crystal, space group, case, method, remark, result
CaAl2B2O7, R32, "Ge_Al center, 1 in 8", r2SCAN meta-GGA, doubtful: the cell isn't fully relaxed, substitution energy 6.51 eV
zircon-type HfSiO4, -, "Ir_Si center, 1 in 8", GGA-PBEsol, -, net spin moment of the cell 1 μB; largest spin moment on one atom 0.426 μB
GaGe2Bi, I-42d, "(110)-oriented surface, 4.2 Å film", GGA-PBEsol, -, surface energy 0.61 J/m²
TiTa2, I4/mmm, "Hf_Ta center, 1 in 18", GGA-PBEsol, -, density of states within about 0.4 eV of the Fermi level 1.569 states/eV per atom
Ru2Rh3Pt4, C2/m, -, PET-MAD-S 1.6 (machine-learned potential), -, bulk modulus 249 GPa
La3Zn2Sn2, Immm, "(010)-oriented surface, 9.0 Å film", GGA-PBEsol, -, surface energy 1.12 J/m²
Ti2NbAl5, I4/mmm, "(100) surface, 7.8 Å film", r2SCAN meta-GGA, -, density of states within about 0.2 eV of the Fermi level 0.632 states/eV per atom
CoCu3Al4, P4/mmm, "(110)-oriented surface, 6.2 Å film", WC, doubtful, work function 4.55 eV
CaMg4Pd2, P42/mnm, "Cd_Mg center, 1 in 16", optB88-vdW, doubtful: it includes the strain energy of another functional's geometry, substitution energy 0.01 eV
Mg2PtSn, P4/mmm, "Cu_Pt center, 1 in 8", r2SCAN meta-GGA, -, substitution energy 1.69 eV
TaCu, -, "slab model of the (101) surface, about 10 Å thick ({221} on the underlying cubic axes), with Al for the outermost Cu", r2SCAN meta-GGA, -, density of states within about 0.2 eV of the Fermi level 0.773 states/eV per atom
ScAsS4, P-1, -, rev-vdW-DF2, -, volume 22.4 Å³ per atom
Ta4InC2As, P-6m2, "Si substituting for As, 1 in 4", r2SCAN meta-GGA, -, substitution energy 0.40 eV
CaPtPdIn, F-43m, "(110) surface, 9.4 Å film", r2SCAN meta-GGA, -, surface energy 0.60 J/m²
HgZn4Se2S2Te, Pm, -, GGA-PBEsol, -, density 5.811 g/cm³; mean distance to the nearest neighbour 2.421 Å; lattice constant a 6.933 Å; lattice constant b 3.999 Å; lattice constant c 16.91 Å; β of the conventional cell 98.22 °
AlN, Fm-3m, "Mo substituting for Al, 1 in 27", DFT-LDA, doubtful: it includes the strain energy of another functional's geometry, substitution energy 4.75 eV
CaLaCo4P4, P4/mmm, "neutral V_Ca center, 40-atom cell, from the pure elements", r2SCAN meta-GGA, -, defect formation energy 3.35 eV
La2Ir4AsP3, P-4m2, "Pb substituting for As, 1 in 4", GGA-PBEsol, -, density of states within about 0.4 eV of the Fermi level 0.492 states/eV per atom
MgGeP2, I-42d, "In substituting for Mg, 1 in 10", r2SCAN meta-GGA, -, lattice constant a 5.755 Å; lattice constant c 10.71 Å; mean distance from the doped site to its 4 nearest neighbours 2.573 Å; change in volume per atom 0.534 %
W2Mo3S9Se, -, nanosheet, r2SCAN meta-GGA, doubtful, electron affinity 4.15 eV
cation-ordered rock-salt Li3NbO4, -, "Sr_Nb center, 1 in 4", RS-DDH, doubtful, calculated widest gap near the Fermi level 3.763 eV
MgMoRh2, P4/mmm, "neutral V_Rh center, 32-atom cell", r2SCAN+SOC, -, density of states within about 0.4 eV of the Fermi level 0.649 states/eV per atom
CaMg3Al8, P3m1, -, PBEsol+D3(BJ), -, density of states within about 0.4 eV of the Fermi level 0.435 states/eV per atom
Be2HgZnSe4, Cm, "(010) surface, 3.9 Å film", HSE06 hybrid DFT, -, mean distance to the nearest neighbour 2.232 Å; distance between the film's outermost nuclei 2.620 Å; shortest distance between two atoms 2.134 Å